First-principles data

| Formula | Space group | Method | Lowest optical phonon frequency at Γ (imaginary shown as negative) [cm⁻¹] |
|---|---|---|---|
| tetragonal ZnRhIrTa | I-4m2, #119 | PET-OMat-S (machine-learned potential) | 122.1 |